Simulation summary

* Bi2AsSeS (space group C2/m): TM (remark: doubtful: the gap is so narrow that the bands may be inverted) hole effective mass mh* harmonically averaged over directions 0.231 m_0
* monoclinic Br3InSn (space group C2/m): DFT-r2SCAN hole effective mass mh* harmonically averaged over directions 0.600 m_0, maximum zone-centre phonon frequency ω_max of the modelled cell 178.0 cm^-1
* Sr2AuN (space group R-3m): DFT-HSE06 (remark: doubtful) hole effective mass mh* harmonically averaged over directions 1.533 m_0
* Ag2AlGaSe2Te2 (space group C2): r2SCAN+D3(BJ)-ATM hole effective mass mh* harmonically averaged over directions 0.365 m_0
* LiAg2SO4F (space group P-42m): BLYP hole effective mass mh* harmonically averaged over directions 1.389 m_0, maximum zone-centre phonon frequency ω_max of the modelled cell 931.9 cm^-1
* InAl3P2Sb2 (space group Cmm2): mBJ hole effective mass mh* harmonically averaged over directions 0.278 m_0
* monoclinic BrCl2Tl (space group Cm): SCAN+rVV10 (remark: doubtful) hole effective mass mh* harmonically averaged over directions 2.783 m_0
* monoclinic Au2S2SiTe2Zn (space group C2): DFT-PBEsol (remark: doubtful) hole effective mass mh* harmonically averaged over directions 0.671 m_0
* Cd2HgBe2Se5 (space group R3m): vdW-DF-cx hole effective mass mh* harmonically averaged over directions 0.225 m_0
* tetragonal BrCdF2K (space group P4/mmm): DFT-r2SCAN hole effective mass mh* harmonically averaged over directions 0.685 m_0
* orthorhombic HfLiNO (space group Pmmn): SCAN (remark: doubtful) hole effective mass mh* harmonically averaged over directions 0.415 m_0
* monoclinic S3TeTl2Y2 (space group Cm): DFT (LDA) hole effective mass mh* harmonically averaged over directions 0.532 m_0
* MgLa2SiO6 (space group R-3): DFT-PBEsol hole effective mass mh* harmonically averaged over directions 1.758 m_0, elastic stiffness coefficient c13 100.3 GPa, elastic stiffness coefficient c33 351.5 GPa, elastic stiffness coefficient c44 88.60 GPa
* trigonal Al3As3SSe2Si3 (space group P31m): r2SCAN+D3(BJ) hole effective mass mh* harmonically averaged over directions 0.412 m_0, maximum zone-centre phonon frequency ω_max of the modelled cell 506.3 cm^-1, ΔH_mix relative to AlAsSiS (P3m1) and AlAsSiSe (P3m1) -1.816 meV per atom
* Ca4Ta2O9 (space group P63/m): r2SCAN+D3(BJ)-ATM hole effective mass mh* harmonically averaged over directions 2.968 m_0
* monoclinic AlIn4N2P3 (space group Cm): DFT-HSE06 hole effective mass mh* harmonically averaged over directions 0.433 m_0
* tetragonal LiGaS2 (lithium thiogallate) (space group I-42d): DFT-r2SCAN hole effective mass mh* harmonically averaged over directions 0.624 m_0
* AuCuHgSiS4 (space group I-4): DFT-r2SCAN hole effective mass mh* harmonically averaged over directions 0.274 m_0
* orthorhombic AgCsSe2Zn (space group Cmme): N12 hole effective mass mh* harmonically averaged over directions 0.884 m_0, Hill shear modulus 7.62 GPa, E_Hill 19.93 GPa, maximum zone-centre phonon frequency ω_max of the modelled cell 237.3 cm^-1, ν (Hill average) 0.307, polycrystalline longitudinal sound velocity 2.283 km/s
* Rb2YScS4 (space group P2/m): mBEEF hole effective mass mh* harmonically averaged over directions 0.637 m_0
* monoclinic Ba2BrClO2Zn (space group Cm): DFT-r2SCAN (remark: doubtful) hole effective mass mh* harmonically averaged over directions 2.295 m_0
* monoclinic Ag3CuFr2Rb2Te4 (space group Cm): HSEsol hole effective mass mh* harmonically averaged over directions 0.208 m_0, ΔH_mix relative to FrRbAg2Te2 (P-3m1) and FrRbCu2Te2 (P-3m1) 8.202 meV per atom
* monoclinic PbS2Se2Zn3 (space group Pm): MGGAC hole effective mass mh* harmonically averaged over directions 0.729 m_0
* Pb3Sn2Se4Te (space group R3m): mBEEF hole effective mass mh* harmonically averaged over directions 0.115 m_0